Simulation summary

r2SCAN run on CsCuS2 in Cmcm finished: calculated density = 3.06 g cm⁻³, E_compound − E_competing phases = 57 meV per atom, cohesive energy (E_coh) = 3.33 eV/atom